Simulation summary

MoRu6Ga5 in Immm | r2SCAN | reflectivity for light of wavelength 450 nm 55 % | reflectivity for light of wavelength 550 nm 53 % | reflectivity for light of wavelength 633 nm 51 % | reflectivity for light of wavelength 650 nm 51 %
Bi2Se2S in Immm | r2SCAN+rVV10 | average QTAIM charge of Bi 1.23 e | average QTAIM charge of Se -0.75 e | average QTAIM charge of S -0.96 e
Sc4AuAsSe2 in P2/m | r2SCAN | shortest Sc–As distance 2.71 Å | shortest Sc–Au distance 2.74 Å | shortest Sc–Se distance 2.75 Å
MnIBr in P2_1/c | r2SCAN+U+rVV10 | average Bader volume per Mn atom 12.9 Å3 | average Bader volume per I atom 43.9 Å3 | average Bader volume per Br atom 35.6 Å3
Bi2MnInO6 in P1 | r2SCAN+U | E_above_hull 49 meV atom⁻¹ | density 8.32 g cm⁻³ | formation enthalpy with spin-orbit coupling -1.541 eV atom⁻¹
NpTeCl in Pmmn | r2SCAN+rVV10 | shortest Np–Cl distance 2.76 Å | shortest Np–Te distance 3.13 Å
KYbS2 in R-3m | r2SCAN | total magnetic moment per atom 0.00 μB/atom
PaPdSi in P3m1 | r2SCAN | 6d-projected electron count per Pa site in the occupied bands 3.1 | occupied Pa 6d band center relative to the Fermi level -2.94 eV | 5f-projected electron count per Pa site in the occupied bands 1.6 | occupied Pa 5f band center relative to the Fermi level -1.22 eV | 4d-projected electron count per Pd site in the occupied bands 9.0 | occupied Pd 4d band center relative to the Fermi level -4.34 eV
Ba3La7Cr7Ti3O30 in P1 | r2SCAN+U | ratio of bulk modulus to shear modulus 1.86 | longitudinal sound velocity 6.98 km s⁻¹ | shear sound velocity 3.91 km s⁻¹ | average sound velocity 4.35 km s⁻¹ | Debye temperature T_D 565 K | amorphous limit of the lattice thermal conductivity 1.6 W m-1 K-1
Sr6RhIr in Amm2 | r2SCAN+rVV10 | interband contribution to ε_2 at 3 eV 7.0 | interband contribution to ε_2 at 5 eV 2.3
CaPtGe in Imm2 | r2SCAN | DOS at the Fermi level 0.33 per eV per atom
Sr2IrPtN in P4/mmm, Ir-193 Moessbauer spectrometry | r2SCAN | Ir isomer shift relative to Ir metal 1.98 mm/s
Sr2NiAl4Ge2 in I4/mmm | r2SCAN | K_0 60 GPa
Nb5Al4 in P6_3/mcm | r2SCAN | orbital-resolved DOS at E_F for Nb 4d (eV⁻¹ per Nb atom) 0.72 | orbital-resolved DOS at E_F for Al 3p (eV⁻¹ per Al atom) 0.20
Ba2ScAlTe5 in Cmc2_1 | HSE06 | calculated minimum direct band gap 1.82 eV | calculated band gap including spin-orbit coupling 1.38 eV | calculated lowest direct bandgap including spin-orbit interaction 1.54 eV
ScZr2Zn in Cm | r2SCAN | volume-normalised absorption cross-section of a small spherical particle in water over 400–700 nm 14 μm²/μm³ | volume-normalised absorption cross-section of a small spherical particle in water over 700–1350 nm 4.4 μm²/μm³